{"formula": "Si-O bond breaking by OH⁻(aq) in SiO2 modeled as a Si(OH)F2-OSiH3 cluster", "case": "with 2 extra explicit water molecules and 1 M etchant, via an associative route", "xc": "LC-ωPBE-D3(BJ)/SMD//B3LYP-D4", "remark": "this method missed its lab check", "largest free energy barrier at 25 °C measured from the reactants or any preceding minimum [kJ mol⁻¹]": 55.8, "log10 of the reaction rate per bond in 1/s from the Eyring equation at 25 °C with 1 M etchant": 3.0}
{"formula": "reaction in which H2O2 oxidizes the Si-Si bond of the silicon model cluster SiF3-SiH(SiH3)2 in water", "case": "multistep oxidation in 1 M etchant with 3 extra explicit solvent waters", "xc": "PBE0-D3(BJ)/SMD//B3LYP-D4", "remark": "this method missed its lab check", "largest free energy barrier at 25 °C measured from the reactants or any preceding minimum [kJ mol⁻¹]": 45.3, "log10 of the reaction rate per bond in 1/s from the Eyring equation at 25 °C with 1 M etchant": 4.9}
{"formula": "the aqueous cleavage of the Si-O bond of Si(OSiH3)(OH)2-OSiH3 (a cluster model of SiO2) by H3PO4 with H3O⁺", "case": "3 further explicit waters, etchant at 1 mol/L, its parts already together, an alternative to the lowest path found, associative path", "xc": "LC-ωPBE-D3(BJ)/SMD//B3LYP-D4", "remark": "this method missed its lab check", "largest free energy barrier at 25 °C measured from the reactants or any preceding minimum [kJ mol⁻¹]": 75.5}
{"formula": "H2O2/HF oxidation of the Ge-Ge bond in GeH(GeH3)(OH)-GeH3, a cluster model of germanium, in water", "case": "3 additional explicit water molecules, 1 M preassociated etchant, stepwise oxidation", "xc": "PBE0-D3(BJ)/SMD//B3LYP-D4", "remark": "this method missed its lab check; ωB97M-V's barriers for Ge and SiGe are far above those from measured etch rates", "largest free energy barrier at 25 °C measured from the reactants or any preceding minimum [kJ mol⁻¹]": 123.2, "decadic logarithm of the Eyring–Polanyi rate per bond in s⁻¹ at 25 °C with the pre-formed etchant complex at 1 mol dm⁻³": -8.8}
{"formula": "aqueous-phase scission of the Si-O linkage by H3PO4 in the Si(CH3)F2-OSiH3 cluster representing a low-κ SiCOH dielectric", "case": "with 3 extra explicit water molecules and 1 M etchant, via an associative route", "xc": "LC-ωPBE-D3(BJ)/SMD//B3LYP-D4", "remark": "this method missed its lab check", "largest free energy barrier at 25 °C measured from the reactants or any preceding minimum [kJ mol⁻¹]": 64.8, "log10 of the reaction rate per bond in 1/s from the Eyring equation at 25 °C with 1 M etchant": 1.4}
{"formula": "the aqueous cleavage of the Si-Si bond of SiH(OH)-Si on an edge of a ten-atom cage cut from silicon and capped with H, as on a (100) face (a cluster model of silicon) by water (helped by H3PO4)", "case": "3 further explicit waters, etchant at 1 mol/L, an alternative to the lowest path found, direct path with no adduct", "xc": "ωB97M-V/C-PCM//B3LYP-D4", "remark": "this method missed its lab check", "largest free energy barrier at 25 °C measured from the reactants or any preceding minimum [kJ mol⁻¹]": 112.0}
{"formula": "aqueous reaction Si(NH2)(OH)2-NH2 + HF + HCl (Si–N cleavage, silicon nitride cluster model)", "case": "1 M pre-complexed etchant, +3 explicit H2O, associative route", "xc": "DLPNO-CCSD(T)/CBS//B3LYP-D4 plus ωB97M-V/SMD solvation", "remark": "this method missed its lab check; ωB97M-V's Si-N barriers are far below those from measured etch rates", "largest free energy barrier at 25 °C measured from the reactants or any preceding minimum [kJ mol⁻¹]": 42.7, "decadic logarithm of the Eyring–Polanyi rate per bond in s⁻¹ at 25 °C with the pre-formed etchant complex at 1 mol dm⁻³": 5.3}
{"formula": "the aqueous cleavage of the Si-N bond of SiF3-NHSiH3 (a cluster model of silicon nitride) by HF2⁻", "case": "6 further explicit waters, etchant at 1 mol/L, associative path", "xc": "LC-ωPBE-D3(BJ)/SMD//B3LYP-D4", "remark": "this method missed its lab check; rough, as its top isn't a saddle; ωB97M-V's Si-N barriers are far below those from measured etch rates", "largest free energy barrier at 25 °C measured from the reactants or any preceding minimum [kJ mol⁻¹]": 32.9, "log10 of the reaction rate per bond in 1/s from the Eyring equation at 25 °C with 1 M etchant": 7.0}
{"formula": "Si–Ge bond cleavage in Si(GeH3)(OH)2-GeH3 (a cluster model of SiGe) by F⁻ in aqueous solution", "case": "no extra explicit H2O, [etchant] = 1 M, associative mechanism", "xc": "ωB97M-V/C-PCM//B3LYP-D4", "remark": "this method missed its lab check; with so few waters the barrier may be far off; ωB97M-V's barriers for Ge and SiGe are far above those from measured etch rates", "largest free energy barrier at 25 °C measured from the reactants or any preceding minimum [kJ mol⁻¹]": 18.0, "log10 of the reaction rate per bond in 1/s from the Eyring equation at 25 °C with 1 M etchant": 9.6}
{"formula": "aqueous cleavage of the Si-O bond of Si(OH)-O at a corner of the cube Si8O12, whose other corners bear H (a cluster model of SiO2) by HF", "case": "with 3 extra explicit water molecules and 1 M etchant, via an associative route", "xc": "ωB97M-V/C-PCM//B3LYP-D4", "remark": "this method missed its lab check", "largest free energy barrier at 25 °C measured from the reactants or any preceding minimum [kJ mol⁻¹]": 76.7, "log10 of the reaction rate per bond in 1/s from the Eyring equation at 25 °C with 1 M etchant": -0.6}
{"formula": "wet-etch step in which aqueous HF cleaves the Si-H bond on silicon (modeled as the cluster Si(SiH3)3-H)", "case": "with 2 extra explicit water molecules and 1 M etchant, via an associative route", "xc": "DLPNO-CCSD(T)/CBS//B3LYP-D4 plus ωB97M-V/SMD solvation", "remark": "this method missed its lab check", "largest free energy barrier at 25 °C measured from the reactants or any preceding minimum [kJ mol⁻¹]": 150.0, "log10 of the reaction rate per bond in 1/s from the Eyring equation at 25 °C with 1 M etchant": -13.5}
{"formula": "the aqueous cleavage of the Si-Ge bond of Si(GeH3)(OH)2-GeH3 (a cluster model of SiGe) by HF2⁻", "case": "2 further explicit waters, etchant at 1 mol/L, associative path", "xc": "ωB97M-V/C-PCM//B3LYP-D4", "remark": "this method missed its lab check; ωB97M-V's barriers for Ge and SiGe are far above those from measured etch rates", "largest free energy barrier at 25 °C measured from the reactants or any preceding minimum [kJ mol⁻¹]": 45.5, "log10 of the reaction rate per bond in 1/s from the Eyring equation at 25 °C with 1 M etchant": 4.8}
{"formula": "aqueous oxidation of the Si-Sb bond of SiH2(OH)-SbH2 (a cluster model of antimony-doped silicon) by H2SO5", "case": "concerted oxidation pathway, 3 extra explicit waters, 1 mol L⁻¹ pre-associated etchant", "xc": "PBE0-D3(BJ)/SMD//B3LYP-D4", "remark": "this method missed its lab check; a lower path may exist", "largest free energy barrier at 25 °C measured from the reactants or any preceding minimum [kJ mol⁻¹]": 61.9, "decadic logarithm of the Eyring–Polanyi rate per bond in s⁻¹ at 25 °C with the pre-formed etchant complex at 1 mol dm⁻³": 1.9}
{"formula": "F⁻ attack on Si(SiH3)3–H (molecular model of silicon) in water with rupture of the Si–H bond", "case": "with 2 extra explicit water molecules and 1 M etchant, via an associative route", "xc": "ωB97M-V/SMD//B3LYP-D4", "remark": "this method missed its lab check", "largest free energy barrier at 25 °C measured from the reactants or any preceding minimum [kJ mol⁻¹]": 99.8, "log10 of the reaction rate per bond in 1/s from the Eyring equation at 25 °C with 1 M etchant": -4.7, "log10 of the bimolecular Eyring rate constant per bond (L mol⁻¹ s⁻¹, 25 °C, dilute limit)": -4.7}
{"formula": "OH⁻-induced splitting of the Si–N bond of the water-solvated silicon nitride cluster Si(NH2)3-NH2", "case": "no extra explicit H2O, [etchant] = 1 M, associative mechanism", "xc": "ωB97M-V/C-PCM//B3LYP-D4", "remark": "this method missed its lab check; with so few waters the barrier may be far off; ωB97M-V's Si-N barriers are far below those from measured etch rates", "largest free energy barrier at 25 °C measured from the reactants or any preceding minimum [kJ mol⁻¹]": 50.2, "log10 of the reaction rate per bond in 1/s from the Eyring equation at 25 °C with 1 M etchant": 4.0}
{"formula": "the aqueous cleavage of the Cd-Se bond of Cd(OH)(H2O)2-SeH (a cluster model of CdSe) by HF", "case": "3 further explicit waters, etchant at 1 mol/L, an alternative to the lowest path found, direct path with no adduct", "xc": "PBE0-D3(BJ)/SMD//B3LYP-D4", "remark": "this method missed its lab check; the metal has fewer neighbors than in many solids, so may react far more easily than its film; the metal may hold too few waters; ωB97M-V's barriers on metals are below measured ones", "largest free energy barrier at 25 °C measured from the reactants or any preceding minimum [kJ mol⁻¹]": 75.8}
{"formula": "hydrolytic cleavage of the yttrium–oxygen bond of the Y2O3 model compound Y(OH)F(H2O)-OY(OH)2(H2O) by H3O⁺ in aqueous acid", "case": "hydrolysis in 1 M etchant with 3 extra explicit solvent waters", "xc": "ωB97M-V/C-PCM//B3LYP-D4", "remark": "this method missed its lab check; the metal has fewer neighbors than in many solids, so may react far more easily than its film; the metal may hold too few waters; ωB97M-V's barriers on metals are below measured ones; forms with a further bridge, which can be much lower, were left out", "largest free energy barrier at 25 °C measured from the reactants or any preceding minimum [kJ mol⁻¹]": 65.4, "log10 of the reaction rate per bond in 1/s from the Eyring equation at 25 °C with 1 M etchant": 1.3}
{"formula": "HF-induced Si–C bond rupture in Si(OH)3-CH2SiH3 (a molecular model of SiC or SiCO) in aqueous media", "case": "3 extra explicit H2O, [etchant] = 1 M, associative alternative to the lowest pathway found", "xc": "LC-ωPBE-D3(BJ)/SMD//B3LYP-D4", "remark": "this method missed its lab check", "largest free energy barrier at 25 °C measured from the reactants or any preceding minimum [kJ mol⁻¹]": 163.6}
{"formula": "aqueous oxidation of the Si-H bond of SiH2(CH3)-H (a cluster model of hydrogen-rich SiC or SiCO) by peracetic acid", "case": "3 additional H2O treated explicitly, etchant at 1 mol dm⁻³, oxidation in one elementary step as an alternative to the lowest route found", "xc": "r2SCAN-D4/SMD//B3LYP-D4", "remark": "this method missed its lab check", "largest free energy barrier at 25 °C measured from the reactants or any preceding minimum [kJ mol⁻¹]": 99.3}
{"formula": "aqueous-phase oxidation of Si(OH)3-H at the Si-H bond by the ClO⁻ anion", "case": "multistep oxidation in 1 M etchant with 3 extra explicit solvent waters", "xc": "ωB97M-V/SMD//B3LYP-D4", "remark": "this method missed its lab check; only the oxidant's O transfer was searched, and its Cl transfer may be much faster", "largest free energy barrier at 25 °C measured from the reactants or any preceding minimum [kJ mol⁻¹]": 72.5, "log10 of the reaction rate per bond in 1/s from the Eyring equation at 25 °C with 1 M etchant": 0.1, "log10 of the bimolecular Eyring rate constant per bond (L mol⁻¹ s⁻¹, 25 °C, dilute limit)": 0.1}
{"formula": "rupture of the Si–O bond of SiF3-OSiH3 (a molecular model of SiO2) by H2PO4⁻-assisted water attack in aqueous medium", "case": "with 3 extra explicit water molecules and 1 M etchant, via an associative route", "xc": "PBE0-D3(BJ)/SMD//B3LYP-D4", "remark": "this method missed its lab check; another of the molecules may react from a side branch more easily", "largest free energy barrier at 25 °C measured from the reactants or any preceding minimum [kJ mol⁻¹]": 44.6, "log10 of the reaction rate per bond in 1/s from the Eyring equation at 25 °C with 1 M etchant": 5.0}
{"formula": "Si-O scission by HF2⁻(aq) in SiF3-OAl(OH)2(H2O) (Al silicate cluster)", "case": "3 additional H2O treated explicitly, etchant at 1 mol dm⁻³, associative route as a second alternative to the lowest found", "xc": "PBE0-D3(BJ)/SMD//B3LYP-D4", "remark": "this method missed its lab check; the metal has fewer neighbors than in many solids, so may react far more easily than its film; the metal may hold too few waters; forms with a further bridge, which can be much lower, were left out", "largest free energy barrier at 25 °C measured from the reactants or any preceding minimum [kJ mol⁻¹]": 46.7}
{"formula": "neutral hydrolysis of the B–O bond of the borosilicate glass model cluster B(OH)2–OSi(OH)3 in water", "case": "in neat water with 6 additional explicit waters, associative route", "xc": "ωB97M-V/C-PCM//B3LYP-D4", "remark": "this method missed its lab check", "largest free energy barrier at 25 °C measured from the reactants or any preceding minimum [kJ mol⁻¹]": 43.9, "log₁₀(k_TST/s⁻¹) per bond (pure H₂O, 25 °C)": 5.1}
{"formula": "aqueous cleavage of the Si-C bond of Si(OH)F2-CH2SiH3 (a cluster model of SiC or SiCO) by HF with H3O⁺", "case": "associative mechanism, not the lowest pathway located, 3 additional explicit waters, preformed etchant complex at 1 mol/L", "xc": "LC-ωPBE-D3(BJ)/SMD//B3LYP-D4", "remark": "this method missed its lab check", "largest free energy barrier at 25 °C measured from the reactants or any preceding minimum [kJ mol⁻¹]": 157.6}